First-principles data

Crystal; Symmetry; System; Method; Remark; Result
orthorhombic CdLaLiP2; No. 47; Ga(Cd) defect, Ga doping level: 16.7%; r²SCAN; -; "cell parameter a 4.040 Å; b-axis lattice constant 4.147 Å; cell length c 5.919 Å; average bond length at the dopant site (8 nearest neighbors) 2.753 Å; volume change per atom -0.659 %"
TiMo4; I4/m; -; LDA; doubtful: it includes the strain energy of another functional's geometry; formation energy per atom -0.1 eV/atom